Computed values

| Compound | Symmetry | System | Functional | Remark | Result |
|---|---|---|---|---|---|
| BaSrGa | #216 | - | PET-MAD-S 1.6 (machine-learned potential) | - | cell volume per atom 43.2 Å³/atom |
| MnCu4In | #216 | - | GAM | - | magnetization M 0.71 Bohr magnetons per atom |
| Mg4IrAgSn2 | #187 | - | HISS | - | calculated VBM–CBM gap 0.00 eV |
| Cs2SnClBr5 | #107 | on the lattice of Cs2GeClBr5 | HSE06 | without LO-TO splitting | highest-frequency Γ mode without LO–TO splitting 278 1/cm |
| NbV3Au2 | #2 | - | r2SCAN | - | average distance d_avg from Nb to the 10 nearest atoms 2.769 Å |
| ordered CaSe0.8Te0.2 | #87 | - | B1WC | - | calculated VBM–CBM gap 2.78 eV |
| Ti6PtAl2 | #189 | - | r2SCAN | - | DOS within ~0.2 eV of EF 0.890 states/eV per atom |
| MgCuCd2Se4 | #121 | - | MACE-MPA-0 (machine-learned potential) | - | bulk elastic modulus 41 GPa |